{"formula": "Sr2RhIrO6", "sg": "C2/m", "xc": "DFT (r2SCAN)", "4d-projected electron count per Rh site in the occupied bands": 7.1, "centre of gravity of the occupied Rh 4d states with respect to the Fermi energy [eV]": -3.06, "5d-projected electron count per Ir site in the occupied bands": 6.6, "centre of gravity of the occupied Ir 5d states with respect to the Fermi energy [eV]": -3.87, "2p-projected electron count per O site in the occupied bands": 5.0, "centre of gravity of the occupied O 2p states with respect to the Fermi energy [eV]": -3.87}